Computed values

At the r2SCAN+D3(BJ) level, Bi3S8Sb [#8] shows a formation energy of -0.40 eV/atom.
According to PET-OMat-S (machine-learned potential), MnZn4Zr [#216] has a formation energy of -0.13 eV/atom.
According to GGA-PBEsol, AuCsS2 [#127] has a formation energy of -0.61 eV/atom.
At the GGA-PBEsol level, Cd2S2TeZn [#8] shows a formation energy of -0.56 eV/atom.
According to GGA-PBEsol, Ba2O5W [#62] has a formation energy of -2.79 eV/atom.
At the r2SCAN+D3(BJ)-ATM level, a freestanding sheet of ordered InTe0.25Se0.375S0.375 [#8] (1-layer slab) shows a formation energy of -0.57 eV/atom.
At the r2SCAN+D3(BJ) level, Hf3S4Se4V [#6] shows a formation energy of -1.50 eV/atom.
According to PET-OMat-S (machine-learned potential), Au2Pd3PtZn2 [#107] has a formation energy of -0.36 eV/atom.
At the r2SCAN meta-GGA level, ordered CrTa0.5Nb0.5F6 [#139] shows a formation energy of -2.97 eV/atom.
According to r2SCAN+D3(BJ), a freestanding sheet of S4Se2SnW2 [#8] (1-layer slab) has a formation energy of -0.44 eV/atom.
At the r2SCAN meta-GGA level, AuIr2Zn3 [#123] shows a formation energy of -0.22 eV/atom.
According to HSE06 hybrid DFT, Cu2V [#191] (remark: doubtful: it includes the strain energy of another functional's geometry) has a formation energy of 0.16 eV/atom.
At the GGA-PBEsol level, C3Nb2Ta [#129] shows a formation energy of -0.65 eV/atom.
According to GGA-PBEsol, Hf5AlPb2 [I4/mcm] has a formation energy of -0.23 eV/atom.
At the GGA-PBEsol level, Zr3Ti5Si8 [Pm] shows a formation energy of -0.89 eV/atom.
According to GGA-PBEsol, AsCuFr [#12] has a formation energy of -0.20 eV/atom.
At the HSE06 hybrid DFT level, BaP10Si7 [#1] (remark: doubtful: it includes the strain energy of another functional's geometry) shows a formation energy of -0.35 eV/atom.
At the r2SCAN+rVV10 level, BiO6Pb2Sc [#14] shows a formation energy of -1.85 eV/atom.
According to HSE06 hybrid DFT, SrZn2F6 [C2/m] has a formation energy of -3.01 eV/atom.
According to r2SCAN+D3(BJ), InMg2NaSe4 [#121] has a formation energy of -1.21 eV/atom.
At the DFT-LDA level, A15 trivanadium silicide shows a formation energy of -0.51 eV/atom. In the lab, it shows a formation enthalpy of -150.7 kJ/mol (cubic).
At the PET-OMat-S (machine-learned potential) level, GaI2 [C2] shows a formation energy of -0.59 eV/atom.
At the DFT-LDA level, CaCu2Si [#166] (remark: doubtful: it includes the strain energy of another functional's geometry) shows a formation energy of -0.33 eV/atom.
According to GGA-PBEsol, Se2SnTa [#194] has a formation energy of -0.67 eV/atom.